Calculated properties

CaCu6Ge2 in P4/mmm by r2SCAN meta-GGA => computed band gap 0.0 eV
Ca8Zr3OsO16 in C2/m by HSE06 hybrid DFT => computed band gap 2.3 eV